Calculated properties

Compound; Space group; Theory; Result
NaScO2; Fd-3m, No. 227; r²SCAN; "density 3.61 g cm⁻³; E_compound − E_competing phases 14 meV per atom; cohesive energy E_c 5.80 eV per atom"
CsCuFe2S4; C2, No. 5; r²SCAN; magnetization M 0.00 Bohr magnetons per atom